{"compound": "the gas-phase ligand exchange GaF3 + SiH3N(CH3)2 → Ga(N(CH3)2)F2 + SiH3F", "method": "PW6B95-D3(BJ)//ωB97X-D3(BJ)", "remark": "not checked against measurements", "molar reaction enthalpy ΔrH at T = 298 K [kJ/mol]": -57.4}
{"compound": "gas-phase reaction Al(CH2CHCH2)Cl2 → AlHCl2 + CH2CCH2", "method": "ωB97M-V//PBE0-D3(BJ)", "remark": "not checked against measurements", "enthalpy change for the reaction at 298 K [kJ/mol]": 166.4}
{"compound": "the gas-phase reaction SiMe3(NHMe) → SiHMe3 + HN=CH2", "method": "PBE0-D3(BJ)", "remark": "not checked against measurements", "ΔH(298 K) of reaction [kJ/mol]": 173.2, "reaction entropy at 298 K and 1 bar [J/(mol K)]": 144}
{"compound": "gas-phase reaction RuF3 → RuF2 + F", "method": "ωB97M-V//PBE0-D3(BJ)", "remark": "not checked against measurements; spin-orbit coupling is treated only roughly", "enthalpy change for the reaction at 298 K [kJ/mol]": 313.9}